When ZrW2MoSe3S5 in Pm is calculated with HSE06+D3(BJ) (remark: doubtful: it includes the strain energy of another functional's geometry), the ΔH_mix relative to ZrW2MoS8 (Pmm2) and ZrW2MoSe8 (Pmm2) is 8.989 meV/atom.